transition-state theory with Eckart tunneling on PW6B95-D3(BJ)//ωB97X-D3(BJ) predicts that the gas-phase insertion SiH2I2 + SiHCl → SiH2ClSiHI2 (remark: the same calculation in ωB97M-V missed its lab check on rates; may be far slower at low pressure) has a log10 k_HPL at 100 °C (k in cm³/molecule/s) of -12.4, a log10 k_HPL at 200 °C (k in cm³/molecule/s) of -12.9, a log10 k_HPL at 300 °C (k in cm³/molecule/s) of -13.1 and a log10 k_HPL at 400 °C (k in cm³/molecule/s) of -13.3.

transition-state theory with Eckart tunneling on r²SCAN-D4//ωB97X-D3(BJ) predicts that the homogeneous gas-phase protolytic reaction between Rh(NH₂)₂F₄ and NH₃ producing Rh(NH₂)₃F₃ and HF (remark: the same calculation in ωB97M-V missed its lab check on rates; needs a change of spin, so may be far slower) has a log₁₀ of the high-pressure limiting rate coefficient in cm³ molecule⁻¹ s⁻¹ for the quartet channel at 100 °C of -19.5, a log₁₀ of the high-pressure limiting rate coefficient in cm³ molecule⁻¹ s⁻¹ for the quartet channel at 200 °C of -18.0, a log₁₀ of the high-pressure limiting rate coefficient in cm³ molecule⁻¹ s⁻¹ for the quartet channel at 300 °C of -17.0 and a log₁₀ of the high-pressure limiting rate coefficient in cm³ molecule⁻¹ s⁻¹ for the quartet channel at 400 °C of -16.2.

transition-state theory with Eckart tunneling on PW6B95-D3(BJ)//ωB97X-D3(BJ) gives the gas-phase reaction between RuO₄ and HF yielding the addition product RuO₃(OH)F (remark: not checked against measurements; may be far slower at low pressure) a log10 k_HPL at 100 °C (k in cm³/molecule/s) of -27.5, a log10 k_HPL at 200 °C (k in cm³/molecule/s) of -24.3, a log10 k_HPL at 300 °C (k in cm³/molecule/s) of -22.2 and a log10 k_HPL at 400 °C (k in cm³/molecule/s) of -20.7.

transition-state theory with Eckart tunneling on PW6B95-D3(BJ)//ωB97X-D3(BJ) predicts that the gas-phase reaction Rh(Me-amd)(CO)₂ + CH₄ → RhH(Me-amd)(CH₃)(CO)₂ (Me-amd: N,N'-dimethylacetamidinate) (remark: the same calculation in ωB97M-V missed its lab check on rates; may be far slower at low pressure) has a log10 k_HPL at 100 °C (k in cm³/molecule/s) of -36.9, a log10 k_HPL at 200 °C (k in cm³/molecule/s) of -31.8, a log10 k_HPL at 300 °C (k in cm³/molecule/s) of -28.4 and a log10 k_HPL at 400 °C (k in cm³/molecule/s) of -26.0.

transition-state theory with Eckart tunneling on PW6B95-D3(BJ)//ωB97X-D3(BJ) gives the gas-phase reaction of TaF₅ with CH₃C(O)OH to form Ta(CH₃C(O)O)F₄ by proton transfer and HF elimination (remark: the same calculation in ωB97M-V missed its lab check on rates; overstated, as the saddle lies below the reactants) a log10 k_HPL at 100 °C (k in cm³/molecule/s) of -13.1, a log10 k_HPL at 200 °C (k in cm³/molecule/s) of -13.5, a log10 k_HPL at 300 °C (k in cm³/molecule/s) of -13.7 and a log10 k_HPL at 400 °C (k in cm³/molecule/s) of -13.8.

transition-state theory with Eckart tunneling on PW6B95-D3(BJ)//ωB97X-D3(BJ) gives the gas-phase protolysis SiCl(CH3)3 + HBr → SiBr(CH3)3 + HCl (remark: the same calculation in ωB97M-V missed its lab check on rates) a log10 k_HPL at 100 °C (k in cm³/molecule/s) of -33.1, a log10 k_HPL at 200 °C (k in cm³/molecule/s) of -28.8, a log10 k_HPL at 300 °C (k in cm³/molecule/s) of -26.0 and a log10 k_HPL at 400 °C (k in cm³/molecule/s) of -24.1.

transition-state theory with Eckart tunneling on PW6B95-D3(BJ)//ωB97X-D3(BJ) predicts that the homogeneous gas reaction in which RuOF₄ and AlH(CH₃)₂ swap ligands to yield RuH(O)F₃ and Al(CH₃)₂F (remark: not checked against measurements; a far lower saddle may exist; overstated, as the saddle lies below the reactants) has a log10 k_HPL at 100 °C (k in cm³/molecule/s) of -9.8, a log10 k_HPL at 200 °C (k in cm³/molecule/s) of -10.6, a log10 k_HPL at 300 °C (k in cm³/molecule/s) of -11.2 and a log10 k_HPL at 400 °C (k in cm³/molecule/s) of -11.6.

transition-state theory with Eckart tunneling on PW6B95-D3(BJ)//ωB97X-D3(BJ) predicts that the gas-phase oxidative addition RhCp(CO) + HF → RhHCpF(CO) (remark: the same calculation in ωB97M-V missed its lab check on rates; may be far slower at low pressure) has a log10 k_HPL at 100 °C (k in cm³/molecule/s) of -15.3, a log10 k_HPL at 200 °C (k in cm³/molecule/s) of -14.9, a log10 k_HPL at 300 °C (k in cm³/molecule/s) of -14.6 and a log10 k_HPL at 400 °C (k in cm³/molecule/s) of -14.4.

transition-state theory with Eckart tunneling on PBE0-D3(BJ)//ωB97X-D3(BJ) gives the silylation channel of the gas-phase SiF₄ + SiHCl₃ reaction leading to SiCl₃SiF₃ + HF (remark: not checked against measurements) a log10 k_HPL at 100 °C (k in cm³/molecule/s) of -54.1, a log10 k_HPL at 200 °C (k in cm³/molecule/s) of -45.7, a log10 k_HPL at 300 °C (k in cm³/molecule/s) of -40.1 and a log10 k_HPL at 400 °C (k in cm³/molecule/s) of -36.2.

transition-state theory with Eckart tunneling on PW6B95-D3(BJ)//ωB97X-D3(BJ) gives the gas-phase oxidative addition Rh(acac)(cod) + SiH₂Cl₂ → Rh(SiH₂Cl)(acac)(cod)Cl (acac: acetylacetonate, cod: 1,5-cyclooctadiene) (remark: the same calculation in ωB97M-V missed its lab check on rates; a lower saddle may exist; may be far slower at low pressure) a log10 k_HPL at 100 °C (k in cm³/molecule/s) of -24.3, a log10 k_HPL at 200 °C (k in cm³/molecule/s) of -22.5, a log10 k_HPL at 300 °C (k in cm³/molecule/s) of -21.3 and a log10 k_HPL at 400 °C (k in cm³/molecule/s) of -20.4.

transition-state theory with Eckart tunneling on PW6B95-D3(BJ)//ωB97X-D3(BJ) predicts that the homogeneous gas-phase protolytic reaction between MoCl₄ and H₂O₂ producing Mo(OOH)Cl₃ and HCl (remark: the same calculation in ωB97M-V missed its lab check on rates) has a log10 k_HPL at 100 °C (k in cm³/molecule/s) of -15.9, a log10 k_HPL at 200 °C (k in cm³/molecule/s) of -15.5, a log10 k_HPL at 300 °C (k in cm³/molecule/s) of -15.2 and a log10 k_HPL at 400 °C (k in cm³/molecule/s) of -14.9.

transition-state theory with Eckart tunneling on CCSD(T)//ωB97X-D3(BJ) gives the homogeneous gas-phase protolytic reaction between B(CH₃)₃ and CH₃OH producing B(CH₃)₂(OCH₃) and CH₄ (remark: the same calculation in ωB97M-V missed its lab check on rates) a log10 k_HPL at 100 °C (k in cm³/molecule/s) of -26.1, a log10 k_HPL at 200 °C (k in cm³/molecule/s) of -23.7, a log10 k_HPL at 300 °C (k in cm³/molecule/s) of -22.1 and a log10 k_HPL at 400 °C (k in cm³/molecule/s) of -20.9.